Calculated properties

Within r²SCAN+rVV10, Co1 Fe6 Ge1 (R-3m, #166) is found to have a bulk modulus of 176 GPa.

NbVO5 (P4/nmm) was studied in r2SCAN, where its bulk modulus equals 94 GPa.

Within r²SCAN+rVV10, CaBi2 (Cmcm) is found to have a bulk modulus of 42 GPa.

N1 Nb3 Ti3 (Fd-3m, #227) was studied in r2SCAN, where its bulk modulus equals 162 GPa.

Within r2SCAN, Y7WSi8O28 (P1) is found to have a bulk modulus of 146 GPa.

Within r²SCAN+U, 1T-Li2NiO2 is found to have a bulk modulus of 129 GPa.

Cl6 Li1 Rb2 Tl1 (Fm-3m, #225) was studied in r²SCAN+rVV10, where its bulk modulus equals 27 GPa.

Ca1 Rh5 Ti4 (P4/mmm, #123) was studied in r2SCAN, where its bulk modulus equals 145 GPa.

Within r²SCAN+rVV10, antiperovskite Fe3NiN is found to have a bulk modulus of 209 GPa.

Li24 Nb7 O32 W1 (Cm, #8) was studied in r2SCAN, where its bulk modulus equals 104 GPa.

Within r2SCAN, elpasolite Cs2NaGdBr6 is found to have a bulk modulus of 18 GPa.

Within r2SCAN, Mg3Pt2Ga (Fd-3m) is found to have a bulk modulus of 106 GPa.